First-principles data

According to HSE06, Tl$_2$GeSe$_3$ (space group P$\bar{1}$) ((001) in-plane biaxial strain of -1.5%) has a calculated direct band gap of 1.936 eV and a hole eff. mass (directional harmonic avg.) of 0.594 m₀. In the lab, unstrained Tl2GeSe3 (triclinic, P-1) shows a band gap of 1.7 eV.

At the SevenNet-l3i5 (machine-learned potential) level, Ti$_2$Rh (space group I4/mmm) (+3% strain applied along the [001] axis) shows an energy difference ΔE with respect to the unstrained lattice of 2.701 meV per atom and a uniaxial stress (+ tensile, − compressive) of 1.850 GPa.

According to HSE06+D3(BJ), C$_{12}$H$_8$N$_2$Se$_4$ (space group P$\bar{1}$) has a calculated energy gap of 1.2 eV.

At the v2-sregTM level, Co$_4$CuAl$_5$ (space group R$\bar{3}$m) ((0001) in-plane biaxial strain of +2%) shows a density of states within about 0.2 eV of the Fermi energy of 0.614 states/eV per atom.

At the PBEsol+D3(BJ) level, C$_{28}$H$_{20}$N$_2$O$_2$S$_2$ (space group P2$_1$/c) shows a calculated energy gap of 1.2 eV.

At the HSE06 level, CuAg (space group Pmma) (remark: doubtful: it includes the strain energy of another functional's geometry) shows an E$_f$ of 0.1 eV per atom.

At the PBEsol level, CsCrTe$_2$ (space group R3m) ((0001) in-plane biaxial strain of +1%) shows a maximum atom-resolved spin moment of 3.097 μ_B, a MAE (positive for easy axis) of 0.042 meV per atom, a K$_u$ of 0.215 MJ/m³, an orbital moment of the most magnetic element of 0.034 μ_B, an energy difference ΔE with respect to the unstrained lattice of 1.288 meV per atom and a mean in-plane stress σ$_∥$ (positive = tensile) of 0.687 GPa.

At the MACE-MPA-0 (machine-learned potential) level, FePt$_4$PdSb (space group P4/mmm) shows a mean atomic volume of 17 Å³/atom.

According to HSE06, CuCN (space group P6mm) has a mean atomic volume of 19 Å³/atom.

According to SevenNet-l3i5 (machine-learned potential), Ir3Si4 (space group C2/m) has an E$_f$ of -0.6 eV per atom.

At the HSE06+D3 level, C11H17NS3 (space group P1) shows a calculated energy gap of 4.2 eV.

At the HSE06+D3 level, C$_{13}$H$_9$BrN$_2$O$_2$Se (space group P2$_1$/c) shows a calculated direct band gap of 2.516 eV.